{"compound": "ordered PtSSe0.5Te0.5", "space_group": "P2/m", "system": "neutral S-on-Se antisite, 24-atom supercell, referenced to the pure elements", "method": "rVV10", "defect formation energy [eV]": -0.07}
{"compound": "Sn3Ge3Se5Te", "space_group": "P3m1", "system": "Bi dopant on a Sn site (site 2 of 3), 1 out of 9", "method": "SevenNet-0 (machine-learned potential)", "substitution energy [eV]": 0.32}
{"compound": "pyrite-type palladium pernitride", "space_group": "Pa-3", "method": "HSE06 hybrid DFT", "calculated width of the largest electronic gap close to EF [eV]": 0.256, "calculated energy gap between occupied and unoccupied states [eV]": 0.256}
{"compound": "NaMg2AlSe4", "space_group": "I-42m", "system": "(100) surface, 15.7 Å film", "method": "SOGGA", "calculated electronic band gap [eV]": 1.53}
{"compound": "InZn2Ca2", "space_group": "P4/mbm", "system": "Ag dopant on an In site, 1 out of 6", "method": "DFT (PBEsol)", "electronic density of states near the Fermi level (within about 0.4 eV) [states/eV per atom]": 0.600}
{"compound": "GaAgP2S6", "space_group": "C2", "system": "2D slab, 2L", "method": "r2SCAN+D3(BJ)", "electron band mass [mₑ]": 0.41}
{"compound": "IrMo", "system": "thin (110)-oriented layer, parent-cubic {100} orientation, thickness of about 10 Å, with replacement of the outermost iridium by copper", "method": "DFT (PBEsol)", "calculated electronic band gap [eV]": 0.00}
{"compound": "Al4CuNi2Pt", "space_group": "Pmmm", "method": "HSE06 hybrid DFT", "electronic density of states near the Fermi level (within about 0.4 eV) [states/eV per atom]": 0.246}
{"compound": "Mo13W2", "space_group": "P-1", "system": "(100)-oriented surface, film thickness 10.2 Å", "method": "HSE06 hybrid DFT", "remark": "doubtful: it includes the strain energy of another functional's geometry", "surface energy γ [J m-2]": 3.55}
{"compound": "RbCl3", "space_group": "P-1", "system": "(100)-oriented surface, film thickness 11.0 Å", "method": "EV93", "E_vac − E_VBM [eV]": 6.65}
{"compound": "WV2Si6", "space_group": "C222", "system": "(001)-oriented surface, film thickness 12.7 Å", "method": "r2SCAN+rVV10", "calculated electronic band gap [eV]": 0.00}
{"compound": "CdNaK2F6", "space_group": "I4/m", "system": "Al dopant on a Cd site, 1 out of 4", "method": "r2SCAN meta-GGA", "lattice parameter a [angstrom]": 5.931, "c lattice constant [angstrom]": 8.577, "mean dopant–neighbour distance over the 6 closest atoms [angstrom]": 1.828, "relative variation of the volume per atom [%]": -3.494}